DFT results

klockmannite CuSe, +1.6% biaxial strain in the (0001) plane; DFT (PBEsol); a 4.024 Å; unit-cell edge length c 17.06 Å; volumetric mass density 5.934 g/cm3; mean nearest-neighbour distance 2.378 Å; min. Cu–1NN distance 2.323 Å; maximum distance from Cu to its first-shell neighbors 2.436 Å; vs observed: unstrained CuSe (hexagonal, P63/mmc): a = 3.94, c = 17.26 Å; unstrained CuSe (klockmannite, P63/mmc): density = 6.122 g/cm³ (298 K, X-ray density)
O4TaTi [P-4m2]; MACE-MPA-0 (machine-learned potential); cell volume per atom 10.5 A^3/atom
HfO4Zr [I4_1/a], +3% biaxial strain in the (001) plane; r2SCAN meta-GGA; conduction-band effective mass 0.87 m0
Al3As2InP2 [R3m], -2.25% biaxial strain in the (0001) plane; PET-MAD-S 1.6 (machine-learned potential); cell volume per atom 22.2 A^3/atom
In2AlP3 [P3m1]; GFN1-xTB (tight binding); cell volume per atom 24.6 A^3/atom
O6PbSrTiZr [F-43m]; DFT (PBE); E_f -2.80 eV/atom
Co9Ta2W [R3m], +0.75% uniaxial strain along [0001]; DFT (PBEsol); D(E) averaged from about 0.4 eV below to about 0.4 eV above E_F 0.982 states/eV per atom; energy relative to the unstrained structure 0.886 meV per atom; uniaxial tensile stress (negative in compression) 3.400 GPa
fluorite-type NiSi2; DFT-LDA; E_f -0.39 eV/atom; vs observed: formation enthalpy = -85.8 kJ/mol
LiCo2Tl [P63/mmc]; DFT (PBEsol); cell volume per atom 14.3 A^3/atom
AlInN2 [P3m1], +1.5% uniaxial strain along [0001]; GW (G0W0@PBE); calculated direct gap E_g,dir 1.532 eV; vs observed: Al0.5In0.5N (alloy, wurtzite, P63mc): optical gap = 2.56 eV (film, sputtered on sapphire, degenerate n-type 10^20-10^21 cm-3, Burstein-Moss shifted)
O9Si3Y2 [P6_3/mcm]; DFT (PBE); m_h* (harmonic average over directions) 3.443 m0
graphite (C) [P6_3/mmc], -0.5% biaxial strain in the (0001) plane; r²SCAN+rVV10; frequency of the lowest Γ-point optical mode (negative values denote imaginary frequencies) 46.59 cm⁻¹